Calculated properties

compound; space group; system; method; remark; result
substitutional B at the Ti site 0.2 Å below the Si/Ti-terminated Ti5Si3(0001) surface; -; B relaxes off the site; r2SCAN+rVV10 on rescaled rev-vdW-DF2 geometries; "the same calculation in rev-vdW-DF2 missed its lab check on pure metals; the slab may have a lower magnetic state"; "substitution energy (B taken from gaseous BH3 minus 3/2 H2, Ti returned to solid Ti) 0.62 eV; segregation energy (from the like site 5.1 Å deep, negative if this site is favored) -1.69 eV"
the gas-phase dissociative electron attachment e⁻ + BCl2(NMe2) → BCl2⁻ + NMe2; -; -; r2SCAN-D4//ωB97X-D3(BJ); not checked against measurements; thermochemical threshold energy at 0 K 3.87 eV
F-43m phase of InP with Si-for-P substitution at 6.25% of the P positions (doping level 1.2×10²¹ cm⁻³); -; periodic array of neutral dopants, at the undoped r2SCAN+rVV10 lattice, no spin-orbit coupling; HSE06 on r2SCAN geometries; not checked against measurements; Fermi level below the valence band edge (undoped host with as many holes in jellium) 0.289 eV
interstitial chlorine in amorphous indium gallium zinc oxide (In:Ga:Zn = 2:1:2); -; at a site where it rests at charge -1 as a chloride ion, with Cl bonded to Zn at 2.62 Å, In at 2.62 Å, Zn at 2.83 Å, Zn at 2.83 Å, Fermi level at the conduction band minimum, against ½Cl2; HSE06 (relaxed in HSE06); "a learned potential made the glass; not checked against measurements; one site in one model"; formation energy (charge -1) -0.08 eV
gaseous CoHCl⁺; -; rearranged, cation of: chlorohydridocobalt; ωB97M-V//ωB97X-D3(BJ); -; ground-state spin multiplicity 3
(101) face of alpha-cristobalite SiO2 carrying 4.9 hydroxyls per square nanometre as single silanols; -; "Si atom (in C4H11OSi; bonded to O and 2 C, and to O of the surface) of the adsorbed product of the step O-H* + SiMe3(OEt) → O-SiMe2(OEt)* + CH4, coverage 0.61 per nm²"; r2SCAN+rVV10; the product may have lower forms; "bond length Si-O 1.68 Å; shortest bond length Si-C 1.84 Å; longest bond length Si-C 1.85 Å; bond length Si-O (to the surface) 1.62 Å; height above the adsorbate-free surface's top heavy atom 1.6 Å"
dissociation of adsorbed O2 into 2 O adatoms on Rh(111) at an acetylacetonate coverage of 1.9 nm⁻²; -; 1.57 nm² cell, acac: acetylacetonate; harmonic transition-state theory on rev-vdW-DF2; "this method missed its lab check on clean surfaces' barriers; any barrier to entering the layer is left out"; log10 of the reaction probability per collision from the gas (300 °C, if the layer doesn't block it) 0.0
amorphous In-Ga-Zn-O (In:Ga:Zn = 1:2:1); -; "O atom (neighbours Zn at 1.96 Å (which has 5 O), In at 2.06 Å (4 O), In at 2.10 Å (6 O); 3.04 Å from the defect) at an O vacancy holding one H (charge 0; as H on metal; the missing O was bonded to 2 In and 1 Ga; nearest metals Zn at 1.7 Å, Ga at 1.9 Å, In at 2.4 Å, In at 2.5 Å and In at 3.8 Å)"; LAK on r2SCAN geometries; "not checked against measurements; a learned potential made the glass; it may ionize in a larger cell; this form is never the stable one in HSE06"; "isotropic ¹⁷O hyperfine coupling -14.3 MHz; principal ¹⁷O hyperfine value (smallest in size) -9.1 MHz; principal ¹⁷O hyperfine value (middle in size) -9.2 MHz; principal ¹⁷O hyperfine value (largest in size) -24.7 MHz"
NH2 on unpassivated C54-TiSi2(001); -; coverage 0.64 per nm², intact; RPA@PBEsol//r2SCAN+rVV10; "not checked against measurements; the thin slab distorts; the surface is metastable, as it has a lower form"; adsorption energy (negative if bound) -3.50 eV
ZrO2/SiO2 on a (001)-oriented silicon substrate; -; "O atom (bonded to 1 Si at 1.60 Å and 1 Zr at 1.97 Å with an angle of 144°; 0.4 Å into the amorphous SiO2 from the SiO2/ZrO2 interface nearest the channel's lower face) in a stack"; HSE06 ΔSCF; "atoms' shifts narrowly missed their lab check; one small model of the interface"; core-level O 1s binding-energy shift (relative to the mean line inside the amorphous SiO2 on the channel's upper face) -1.44 eV
beta-Ga2O3; C2/m; Li on Ga's site, in its lowest form at each charge; HSE06; "the supercell may bias an open shell's anisotropy; not checked against measurements"; "change in formation energy at a hydrostatic volume change of -1.5% (charge -1, Fermi level at the valence band top) 22 meV; change in formation energy at a hydrostatic volume change of +1.5% (charge -1, Fermi level at the valence band top) -32 meV; change in formation energy at -2% biaxial strain in the (001) plane (charge -1, Fermi level at the valence band top) 15 meV; change in formation energy at +2% biaxial strain in the (001) plane (charge -1, Fermi level at the valence band top) -159 meV; change in formation energy at -1% strain under uniaxial stress along [100] (charge -1, Fermi level at the valence band top) 7 meV; change in formation energy at +1% strain under uniaxial stress along [100] (charge -1, Fermi level at the valence band top) -10 meV"
V_O defect in the vicinity of the interface between HfO2/SiO2 and Si0.75Ge0.25(001) coherently strained to Si; -; 2.6 Å into the amorphous SiO2 from interface 1, the upper (001) face of Si0.75Ge0.25 against SiO2, total charge 0, reaction: among the atoms of Si-Si + H2, a step that breaks H-H and forms Hf-O, Si-H and Si-H; r2SCAN+rVV10; "one path at one site in one model; the reactants have a lower arrangement; not checked against measurements"; energy of the initial state relative to the neutral site alone and H2 in the gas 0.13 eV
Si(100)-2×1 fully covered by H–Si–Si–NH2 dimers with the same orientation along the row; -; reaction Si-H* + SiMe3(NMe2) → Si-NMe2* + SiHMe3 (SiMe3(NMe2) = (dimethylamino)trimethylsilane), 1.18 nm² cell, gas at 10 Pa; transition-state theory on r2SCAN+rVV10; "this method missed its lab check on sticking probabilities; a higher saddle may lie on the way; an unconfirmed saddle; from a constrained structure, not a true saddle; with estimated vibrations"; "log10 of the net rate per site in s⁻¹, ignoring competing reactions (150 °C) -15.9; log10 of the net rate per site in s⁻¹, ignoring competing reactions (250 °C) -13.6; log10 of the net rate per site in s⁻¹, ignoring competing reactions (350 °C) -12.0; log10 of the net rate per site in s⁻¹, ignoring competing reactions (450 °C) -10.8"
pristine Cu(111); -; "reaction C8H17S* → C8H17* + S* at a full inhibitor layer of 1-octanethiol (bound by OctSH → C8H17S* + ½ H2; 6.1 per nm²), 1.48 nm² cell"; RPBE//r2SCAN+rVV10; r2SCAN+rVV10 missed its lab check on layers' densities and losses; activation barrier 1.58 eV
polar Pca2₁ Hf0.5Zr0.5O2 containing Sr on 3.12% of cation sites together with compensating O-site vacancies on 1.56% of O sites; -; (001) film at -3% biaxial strain, one quasi-random Zr16Hf15SrO63 cell, single domain, axis 1 the long one and 3 along the polarization as counted from fluorite; r2SCAN+rVV10; not checked against measurements; "elastic constant C44 95 GPa; elastic constant C55 101 GPa; elastic constant C66 143 GPa"
gaseous CClBr2⁻; -; singlet, anion of: dibromochloromethyl radical; ωB97X-D3(BJ); -; "C-Cl distance 1.840 Å; C-Br distance (center to ligand) 2.038 Å; Br-C-Br angle 103 degrees; Br-C-Cl angle 103 degrees"
amorphous Si3N4 with 4.3 NH2 and 4.3 NH per nm²; -; "bis(acetylacetonato)dioxomolybdenum adsorbed on a full inhibitor layer of acetylacetone (enol) (bound by Hacac + NH2* → C5H7O2* + NH3; 3.4 per nm²), less one molecule per cell,, 1.16 nm² cell"; r2SCAN+rVV10; "crowded by its periodic images; one patch of a glass that a learned potential made; the slab has a lower form"; "shortest distance from the molecule's O to the surface's H 2.24 Å; height of the precursor's Mo above the undisturbed layer's top heavy atom 0.7 Å; net Bader charge of the adsorbed molecule -0.01 e"
amorphous In-Ga oxide (In:Ga = 1:1); -; O atom (bonded to 3 In and 1 Ga at 2.00 to 2.40 Å), defect-free, quenched sample 2; LAK on r2SCAN geometries; "such values missed their lab check; a learned potential made the glass"; quadrupole coupling C_Q of ¹⁷O 2.95 MHz
an intermediate of the gas-phase ligand exchange InCl3 + AlH(CH3)2 → InHCl2 + Al(CH3)2Cl; -; singlet, with both the old and the new bonds; ωB97M-V//ωB97X-D3(BJ); not checked against measurements; enthalpy at 298 K relative to the separated reactants -148.3 kJ/mol
reaction EtCpH* → (EtCp)* + H* on Ru/Si-terminated CsCl-type RuSi(110); -; EtCpH: 1-ethylcyclopentadiene; harmonic transition-state theory on RPBE//rev-vdW-DF2; -; "log10 of the backward rate constant in s⁻¹ (300 °C, per site at unit coverages) 8.6; log10 of the reaction probability per collision from the gas (300 °C) -13.9"
N in-diffusion at Al-terminated Al3Ta(110); -; 1.4 N atoms/nm², from its most stable site on the surface to that up to 2.15 Å deep; RPBE on rescaled rev-vdW-DF2 geometries; "not checked against measurements; a lower route may have been missed"; overall barrier (without zero-point energy) 1.94 eV
gas-phase dissociation MoOCl(OiPr)⁺ → MoO(OiPr)⁺ + Cl; -; -; ωB97M-V//ωB97X-D3(BJ); not checked against measurements; dissociation energy at 0 K 3.74 eV
H-covered Ru(0001) (1 ML, fcc sites); -; reaction SiMe3(NMe2) → SiMe3* + NMe2* (SiMe3(NMe2) = (dimethylamino)trimethylsilane), 1.01 nm² cell; r2SCAN+rVV10; this method missed its lab check on barriers; "activation barrier (from the adsorbed state) 2.35 eV; transition-state energy (relative to the separated reactants) 1.65 eV"
amorphous ternary oxide containing indium and zinc in a mole ratio of 1 to 3; -; O atom (bonded to 1 In and 3 Zn at 1.96 to 2.18 Å), defect-free, quenched sample 1; LAK on r2SCAN geometries; "such values missed their lab check; a learned potential made the glass; the sign means little, as η is near 1"; quadrupole coupling C_Q of ¹⁷O 1.50 MHz
aqueous SiH(OH)2-SiH3; -; before any attack on the bond shown by the dash; ωB97M-V/SMD//B3LYP-D4; -; "Si-Si Wiberg bond order (bond to the leaving group) 0.96; intrinsic atomic orbital charge on the central Si 1.24 e; intrinsic atomic orbital charge on the leaving Si 0.35 e; HOMO energy -10.141 eV; LUMO energy (may be a diffuse state) 0.832 eV"
gas-phase reaction W(CO)5(PMe3) → W(CO)5 + PMe3; -; -; PBE0-D3(BJ); -; "W-P distance to the leaving ligand in the reactant 2.495 Å; total Wiberg-Mayer bond order to the leaving ligand 0.49; relaxed force constant of the bond that breaks 151 N/m; Bader charge on the leaving ligand in the reactant 0.17 e; electronic dissociation energy to unrelaxed fragments 249 kJ/mol"
Ruddlesden-Popper phase Sr3Hf2O7; -; (001) film at -2% biaxial strain, space group C2/c; r2SCAN+rVV10; not checked against measurements; "strain energy relative to the stress-free cell 74.5 meV per formula unit; mean in-plane stress (positive if tensile) -3.0 GPa"
amorphous silicon oxycarbide with 9% C and no H (modelled as Si42C10O64); -; reaction Si-C + HF → Si-F + H-C of one molecule with one Si-C bond, at one 1.97 Å bond picked for a low transition state, with the attacked Si bonded to 2 O and 2 C, and the leaving C to 4 Si at angles of 84°, 104° and 129° to the bond; PBE0-D3(BJ) on r2SCAN+rVV10 geometries; "the same calculation in r2SCAN+rVV10 missed its lab check on reaction energies; the glass is a bond-switching model"; reaction energy (from the free gas and the empty glass, negative if favourable) -0.70 eV
low-density non-crystalline InGaZnO4 (mass density 4.75 g/cm³); -; "In atom (neighbours O at 1.99, 2.02, 2.15 and 2.24 Å; nearest metal Ga at 2.90 Å; 2.22 Å from the defect) at an O vacancy (charge +2; the missing O was bonded to 2 In and 1 Ga; nearest metals In at 2.2 Å, Ga at 2.3 Å, Zn at 2.8 Å and In at 3.3 Å)"; LAK on r2SCAN geometries; "such values missed their lab check, which had only other elements; a learned potential made the glass; includes a lasting rearrangement of the glass"; "quadrupole coupling C_Q of ¹¹⁵In 594 MHz; field-gradient asymmetry η 0.83"
Co(CH2CHCH)(CO)3 adsorbed on Co(0001); -; -; rev-vdW-DF2; -; "net Bader charge on the adsorbate -1.57 e; work function change on adsorption (one adsorbate per 1.33 nm²) 0.02 eV; highest harmonic wavenumber of the adsorbate 3030 cm-1"
solid AsF5; -; molecular crystal, space group P63/mmc, 2 formula units per primitive cell; rev-vdW-DF2; "this method missed its lab check on differences between like compounds; probably too high, as the crystal has no thermal expansion or disorder"; sublimation entropy at 298 K and 1 bar 140 J/(mol K)
Ti(OMe)4 adsorbed on hydroxylated α-Al2O3(0001), with 15.3 bridging OH per nm²; -; coverage 0.73 per nm², intact; r2SCAN+rVV10; -; "deformation energy of the surface 0.39 eV; deformation energy of the adsorbate 0.68 eV; interaction energy of the deformed adsorbate and surface -2.48 eV; nonlocal dispersion term of the adsorption energy -0.57 eV"